Simulation summary

According to LAK on r²SCAN geometries, a Ga atom (bonded to 4 O; 2.59 Å from the defect) at interstitial H (charge +1; as a hydroxyl; nearest metals Ga at 2.3 Å, Ga at 2.4 Å, Ga at 2.6 Å, Zn at 2.7 Å and In at 2.7 Å) in amorphous phase of In-Ga-Zn-O with 2:2:1 cation stoichiometry (remark: such values missed their lab check; a learned potential made the glass) has a quadrupole interaction constant C_Q of the ⁷¹Ga nucleus of -15.0 MHz.
According to PBE0-D3(BJ), gaseous [Ag(NMe2)]2 has a R(Ag-N), central atom-ligand of 2.247 angstrom, an IAO partial charge of the central Ag atom of 0.54 e, a Bader charge of the central Ag atom of 0.46 e and a through-space distance between the two central atoms of 2.700 angstrom.
According to PBEsol, a single Ir atom adsorbed on W(110) at a biaxial strain of −3% (remark: not checked against measurements) has an Ed (hopping, easiest direction) of 0.957 eV.
At the PBEsol level, interfacial B at coincident Mo(110)/w-AlN(000-1) (N-terminated) (one solute atom per 0.84 nm², matched at 6:5 surface cells, rotated by 19.5°, AlN strained by 1.4% and -0.6%) (remark: the same calculation in r2SCAN missed its lab check; an idealized interface, with no sites tried inside the AlN) shows a Rice-Wang change in cleavage work per impurity atom (negative when embrittling), impurity left on the Mo side of the cleaved interface of 0.05 eV.
According to a collision-limit estimate on r²SCAN-D4//PBE0-D3(BJ) with Lindemann falloff, the gas-phase reaction cyclo[C(CH3)(SiH3)CHCHCHCH] → cyclo[C(SiH3)CHCHCHCH] + CH3 (remark: not checked against measurements) has a log10 of an upper bound on the rate constant in s⁻¹ at 300 °C, in 100 Pa of N2 of -5.1.
At the HSE06 + Boltzmann transport with a constant mean free path level, Mo3Re2C (P4132) (r2SCAN structure) (remark: not checked against measurements) shows a transverse ordinary magnetoresistance Δρ/ρ0 (three-axis mean, B × mean free path = 100 T·nm) of 3.9 %, a transverse ordinary magnetoresistance Δρ/ρ0 (three-axis mean, B × mean free path = 1000 T·nm) of 77 %, a longitudinal orbital magnetoresistance Δρ/ρ at Bℓ = 100 T nm, averaged over three axes of 2.7 % and a longitudinal orbital magnetoresistance Δρ/ρ at Bℓ = 1000 T nm, averaged over three axes of 35 %.
At the LAK on r²SCAN geometries level, an In atom (neighbours O at 2.03, 2.14, 2.18 and 2.25 Å; nearest metal Zn at 2.96 Å; 1.88 Å from the defect) with the most spin in its sphere at an O vacancy (charge +1; the missing O was bonded to 2 In and 2 Zn; nearest metals In at 1.9 Å, In at 2.2 Å, Zn at 2.4 Å, Zn at 3.1 Å and Zn at 3.6 Å) in InGaZnO4 in a low-density amorphous state at 5.53 g/cm³ (remark: a learned potential made the glass; this form is never the stable one in HSE06) shows a local s spin magnetization inside the PAW sphere of 0.090 electrons, a p spin population ρp inside the atom's PAW sphere of 0.076 electrons and a d spin density integrated over the atom's PAW sphere of 0.005 electrons.
According to HSE06 on r²SCAN geometries, a Zn atom (bonded to 5 O; 3.77 Å from the defect) at an O vacancy (charge 0; the missing O was bonded to 2 In and 1 Ga; nearest metals Ga at 1.5 Å, In at 1.8 Å, Zn at 3.2 Å, In at 3.3 Å and Zn at 3.4 Å) in amorphous phase of In-Ga-Zn-O with 5:1:6 cation stoichiometry (remark: such values missed their lab check; a learned potential made the glass; includes a lasting rearrangement of the glass) has a ⁶⁷Zn NQCC (C_Q) of 11.3 MHz.
According to ωB97M-V//r²SCAN+rVV10, aniline adsorbed on bare α-Al2O3(0001) (coverage 0.73 per nm², intact) has an energy of adsorption, negative when adsorption is favorable of -2.32 eV.
At the PW6B95-D3(BJ)//ωB97X-D3(BJ) level, the gas-phase protolysis Ru(CH3)Cp(CO)2 + HI → RuCpI(CO)2 + CH4 (remark: the same calculation in ωB97M-V missed its lab check on transition metals' reaction enthalpies) shows an enthalpy of reaction at 298 K of -154.8 kJ/mol.
At the RPBE level, Si substituting for Co at the coincidence interface of Si-terminated CoSi2(111) with Ru(0001) (one antisite atom per 0.86 nm², matched at 7:13 surface cells, rotated by 5.2°, Ru strained by 2% and 2%) (remark: the same calculation in r2SCAN missed its lab check; an idealized interface, with no sites tried inside the Ru; the conductor would break within itself first) shows a Rice–Wang ΔW_sep per antisite atom (CoSi2 fracture surface, < 0 embrittling) of -0.29 eV.
According to harmonic transition-state theory on rev-vdW-DF2, the reaction AlBr2* → AlBr* + Br* on Mo(321) (remark: this method missed its lab check on barriers; no saddle, as the path falls straight to the products; a reactant or product has no intact minimum) has a log10(k_rev/s⁻¹) at 300 °C, per site at unit coverages of 5.5.